According to rev-vdW-DF2, the reaction NiCp(NO)* → Ni(Cp)* + NO* on Al/Ni-terminated NiAl(110) precovered with 2.1 CH3CH(CH2)CH3 per nm² (0.94 nm² surface supercell) has a r(Ni···N) of the scissile bond in the transition structure of 2.64 angstrom, a magnitude of the imaginary vibrational wavenumber at the saddle point, slab kept rigid of 133 cm^-1, a net charge on the adsorbate at the saddle point (Bader partitioning) of -1.86 e and a zero-point energy correction to the forward activation energy of -0.05 eV.